Computed values

## clean a-Al2O3 surface, reaction aniline → NHPh* + H* (by N-H scission), 1.11 nm² cell
ωB97M-V//r2SCAN+rVV10 results
remark: r2SCAN+rVV10 missed its lab check on barriers; one patch of a glass that a learned potential made
surface reaction barrier starting from the adsorbed state: 1.12 eV
transition-state energy referenced to the reactants at infinite separation: -0.76 eV

## GaN(000-1) with H background coverage around the reaction site, reaction CH3* + H* → CH4(g) (recombinative desorption) at two neighbouring top atoms (N-CH3 and N-H), H on three top atoms in four, 1.05 nm² cell
rev-vdW-DF2//r2SCAN+rVV10 results
remark: r2SCAN+rVV10 missed its lab check on barriers; a higher saddle may lie on the way; a spin crossing wasn't calculated; the saddle covers only part of the step
energy barrier: 3.99 eV

## α-cristobalite SiO2(101) with 4.9 single silanols per nm², reaction O-Hf(C5H5)(NMe2)2* + H → O-Hf(C5H5)(NMe2)(NMeCH2)* + H2 (hydrogen abstraction by a radical; following O-H* + HfCp(NMe2)3 → O-Hf(C5H5)(NMe2)2* + HNMe2; the grafted Hf is bonded to one O of the surface), 1.63 nm² cell
r2SCAN+rVV10 results
remark: not checked against measurements
barrier height referenced to the adsorbed state: 0.00 eV
apparent barrier referenced to separated reactants: -0.07 eV
E_a,rev (from adsorbed products): 0.67 eV
E_a,overall incl. desorption (largest energy increase from any state to a later one): 0.05 eV

## TiN (100), bare, reaction MoOF4 → MoF4* + O*, 1.16 nm² cell
rev-vdW-DF2//r2SCAN+rVV10 results
remark: r2SCAN+rVV10 missed its lab check on barriers
surface reaction barrier starting from the adsorbed state: 2.02 eV
transition-state energy referenced to the reactants at infinite separation: -2.14 eV

## otherwise Cl-covered Si(001)-2×1, reaction GeH3CH3(g) → GeH2CH3* + H* (dissociative adsorption) at the two atoms of one dimer (bare Si and bare Si), 2.36 nm² cell
r2SCAN+rVV10 results
remark: this method missed its lab check on barriers
barrier height referenced to the adsorbed state: 0.29 eV
apparent barrier referenced to separated reactants: -0.54 eV
activation energy of the reverse reaction: 2.12 eV

## Ge(111) with a single chlorine atom chemisorbed on each first-layer germanium atom, etch step (*Ge)3GeCl + MeOH(g) → (*Ge)3Ge(OCH3) + HCl(g) (MeOH replacing Cl), 1.25 nm² cell
r2SCAN+rVV10 results
remark: this method missed its lab check on barriers
E_act (adsorbed reactants → TS): 1.11 eV
ΔE‡ measured from the separated reactants: 0.89 eV
E_a,rev (from adsorbed products): 0.66 eV
effective activation energy E_a,eff (largest rise from any state to any subsequent state, desorption included): 1.11 eV

## amorphous Si3N4 with 4.3 NH2 and 4.3 NH per nm², reaction N-H* + PH2(tBu) → N-PH2* + isobutane (PH2(tBu) = (tert-butyl)phosphine), 1.16 nm² cell
ωB97M-V//r2SCAN+rVV10 results
remark: r2SCAN+rVV10 missed its lab check on barriers; its edge-sharing tetrahedra may be unusually reactive; one patch of a glass that a learned potential made; the slab has a lower form
surface reaction barrier starting from the adsorbed state: 2.92 eV
transition-state energy referenced to the reactants at infinite separation: 2.34 eV

## hydroxylated bixbyite Y2O3(111) surface with a bridging OH density of 3.1 nm⁻², reaction OH* + MeSO3H → O3SMe* + H2O (surface group's replacement), 1.94 nm² cell
ωB97M-V//r2SCAN+rVV10 results
remark: not checked against measurements; a barrierless path may exist; a higher saddle may lie on the way; a lower path may exist; the product isn't quite the equation's; the saddle covers only a later part of the step; the saddle may be that of another motion
reaction barrier referenced to the starting point of the path: 0.00 eV
apparent barrier referenced to separated reactants: -1.85 eV
E_a,rev (from adsorbed products): 0.82 eV
E_a,overall incl. desorption (largest energy increase from any state to a later one): 1.05 eV

## H-passivated Si0.5Ge0.5(001)-(2×1) strained to the Si lattice constant (−2.0%), reaction H* + H* → H2(g) (recombinative desorption) at the two atoms of one dimer (Ge-H and Ge-H), 2.36 nm² cell
r2SCAN+rVV10 results
remark: this method missed its lab check on barriers; a higher saddle may lie on the way; one random arrangement of the alloy; other bonds change too; the surface rearranged as it relaxed
energy barrier: 2.24 eV
E_a,rev (from adsorbed products): 0.86 eV

## a-HfO2 surface, F surface density 6.7 nm⁻², ligand transfer F* + Al(C2H5)3 → C2H5* + AlF(C2H5)2, which hands C2H5 to a top Hf atom (originally bonded to 5 F and 1 O), 1.19 nm² cell
rev-vdW-DF2//r2SCAN+rVV10 results
remark: r2SCAN+rVV10 missed its lab check on barriers; a higher saddle may lie on the way; a lower path may exist; one patch of a glass that a learned potential made; the barrier may be largely the molecule's release from another site; the surface is metastable, as it has a lower form
E(TS) − E(adsorbed state): 0.89 eV
energy of the TS referenced to the separated reactants: -0.35 eV
reverse activation barrier relative to the adsorbed products: 1.08 eV
E_a,overall (largest rise from any state to a later one, incl. desorption): 1.57 eV

## H-covered 4H-SiC(0001), reaction SiH2Cl2(g) + H* → SiH2Cl* + HCl(g) (exchange with a surface group; the two bonds swap partners) at a surface Si atom, 0.98 nm² cell
HSE06-D3(BJ)//r2SCAN+rVV10 results
remark: not checked against measurements
barrier height referenced to the adsorbed state: 2.88 eV
apparent barrier referenced to separated reactants: 2.56 eV
E_a,rev (from adsorbed products): 1.96 eV
E_a,overall incl. desorption (largest energy increase from any state to a later one): 2.88 eV

## amorphous-like RuO2 layer on Ru(0001) with 3.8 surface OH per nm² (modelling Ru's native oxide), reaction O-H* + Ru(tmm)(CO)3 → O-Ru(CO)3(tmm·H)* (Ru(tmm)(CO)3 = tricarbonyl(trimethylenemethane)ruthenium) at a full inhibitor layer of butanethiol (bound by BuSH + OH* → C4H9S* + H2O; 3.8 per nm²), less one molecule per cell,, 1.57 nm² cell
r2SCAN+rVV10 results
remark: not checked against measurements; a higher saddle may lie on the way; an unconfirmed saddle; one patch of a glass that a learned potential made; the reference layer relaxed to a lower form
surface reaction barrier starting from the adsorbed state: 1.82 eV

## otherwise clean AlN(10-10), reaction Cl* + H* → HCl(g) (recombinative desorption) at two bonded surface atoms (Al-Cl and N-H), 1.23 nm² cell
HSE06-D3(BJ)//r2SCAN+rVV10 results
remark: r2SCAN+rVV10 missed its lab check on barriers; no saddle was found
energy barrier: 3.59 eV